Ta-Mo-Pt compound TaMo2Pt (P42/mmc, tetragonal) | HSE06 (remark: doubtful: it includes the strain energy of another functional's geometry) | formation energy per atom: -0.20 eV/atom